Simulation summary

hexagonal Al3TiZr2 (space group #194), neutral Al-on-Ti antisite defect, 36-atom supercell, referenced to the pure elements by SevenNet-l3i5 (machine-learned potential) => E_form -0.6 eV
hexagonal C2GaNb4P(11-20) surface (space group #187), 8.0-Å-thick slab by PBEsol => calculated bandgap energy 0.0 eV
MoRh2 (space group Pnma), (100) surface, 4.7 Å film by r2SCAN+D3(BJ) => average DOS within approximately ±0.2 eV of the Fermi level 1.013 states/eV per atom
rock-salt BrRb (space group #225), S on the Br site, 1 of 16 replaced by r2SCAN (remark: doubtful: the run may have ended in a false, metastable or unconverged electronic or spin state) => calculated HOMO-LUMO gap 0.000 eV
orthorhombic CoRh2S2Se2 (space group #74) by HSE03 => calculated bandgap energy 0.0 eV
orthorhombic CsHgNdSe3 (space group #63) by HSE06 => max. atomic spin moment m_s 3.029 μB
orthorhombic AuGa5Ti6 (space group #71) by PET-MAD-S 1.6 (machine-learned potential) => lowest optical phonon frequency at Γ (imaginary shown as negative) 96.88 cm-1
tetragonal Fe2MnNi3 (space group #123) by PBEsol => lattice parameter a 2.446 Å, lattice parameter c 10.68 Å, mass density 8.914 g/cm³, average distance from each atom to its closest neighbor 2.446 Å, separation of the closest pair of atoms 2.446 Å
tetragonal V4W5 (space group #139) by vdW-DF2 => average DOS within approximately ±0.4 eV of the Fermi level 0.805 states/eV per atom
tetragonal Al5BaSc4 (space group #123), Ga on the Al site (site 3 of 3), 1 of 20 replaced by SevenNet-0 (machine-learned potential) => substitution energy -0.4 eV
tetragonal Ge5Si7 (space group #115), Al on the Si site (site 1 of 4), 1 of 28 replaced by LDA => substitution energy 0.4 eV
hexagonal Mg2Mo3O8 (space group #186), Si on the O site (next to 2 Mg and 2 Mo), 1 of 16 replaced by PBEsol+DMFT (remark: doubtful: the cells may differ in a second way, such as a distortion that only some of them made, so their differences needn't come from the stated change) => largest paramagnetic-state d-shell local moment at long times 0.879 μB, maximum instantaneous local moment of a d shell 1.706 μB